Calculated properties

formula & symmetry & case & measured & method & remark & result \\
\hline
Sr2SeF2 & I4/mmm & - & - & DD-PBE0 & - & calculated band gap 4.94 eV \\
ScRbTe2 & R-3m & +0.5% uniaxial strain along [1-100] & - & WC & - & calculated band gap 0.96 eV \\
V-phase AlSc2Si2 & - & - & - & r2SCAN+rVV10 & - & volume 17.3 Å³ per atom \\
HgCu2SiSe4 & I-42m & -4.5% biaxial strain in the (001) plane & - & r²SCAN & - & volume 21.8 Å³ per atom \\
AlPdIrZr & F-43m & - & - & GGA-PBEsol & - & lowest optical phonon at the zone centre (negative if imaginary) 89.06 cm⁻¹ \\
BaZn2SiSn & I4mm & - & - & HSE & - & calculated band gap 0.00 eV \\
nickel monoboride & Cmcm & - & - & r²SCAN & without LO-TO splitting & highest zone-center phonon 801 cm⁻¹ \\
tetragonal lead titanium oxide & - & - & - & HSE & - & calculated smallest direct gap 4.009 eV \\
SnRhZrLi & F-43m & - & - & GGA-PBEsol & without LO-TO splitting & highest zone-center phonon 392 cm⁻¹ \\
PdPt6Ti & P4/mmm & +2% biaxial strain in the (001) plane & - & GGA-PBEsol & - & volume 15.0 Å³ per atom \\
LaInS2 & R-3m & - & - & GGA-PBEsol & - & density 4.777 g/cm³; mean distance to the nearest neighbour 2.950 Å; lattice constant a 4.187 Å; lattice constant c 21.83 Å; mean distance from the La site to its 6 nearest neighbours 2.866 Å \\
FeV2 & P-3m1 & at 5 GPa & - & r²SCAN & - & change in volume -1.999 % \\
MoYN3 & Ama2 & +0.75% biaxial strain in the (010) plane & - & GGA-PBEsol & - & calculated smallest direct gap 1.175 eV \\
Zr2CdN & R3m & - & - & r²SCAN & - & formation energy -1.06 eV per atom \\
ScBN2 & R3m & - & - & PBEsol0 & - & calculated smallest direct gap 3.942 eV \\
ordered Sr0.5Ca0.5PbTe0.5S1.5 & Pm & on the lattice of SrCaSn2TeS3 & - & GGA-PBEsol & without LO-TO splitting & highest zone-center phonon 229 cm⁻¹ \\
ordered ZnSn0.5Ge0.5O3 & R3 & - & - & GGA-PBEsol & - & hole mass (harmonic mean over directions) 2.197 m_e; shear modulus (Hill average) 47.25 GPa; Young's modulus (Hill average) 129.5 GPa; elastic constant C11 317.3 GPa; elastic constant C12 152.5 GPa \\
Ti3Pt3Ge2C & I-4m2 & - & - & HSE & - & calculated band gap 1.32 eV \\
TaKN2 & I-42d & - & - & WC & - & electron effective mass 0.62 electron masses \\
ordered Cd0.2Hg0.4Zn0.4Se & R3m & - & - & r2SCAN+D4 & - & calculated band gap 0.31 eV \\
4H-tin(IV) sulfide & - & -1.2% uniaxial strain along [11-20] & unstrained SnS2 (berndtite-4H, P63mc): a = 3.65, c = 11.8 Å; unstrained SnS2 (α): density 4.5 g/cm³ & r2SCAN+D3(BJ) & - & lattice constant a 3.655 Å; lattice constant c 11.94 Å; density 4.428 g/cm³; mean distance to the nearest neighbour 2.558 Å; shortest distance from S to its first shell of neighbours 2.558 Å; longest distance from S to its first shell of neighbours 2.576 Å \\
LiTlO & R-3m & - & - & rev-vdW-DF2 & - & calculated smallest direct gap 1.915 eV \\
Pd3Mo & Pmm2 & - & - & EAM (force field) & - & bulk modulus 153 GPa \\
InCu2Mg3 & P4/mmm & on the lattice of Mg3Au2In & - & SG4 & - & calculated band gap 0.00 eV \\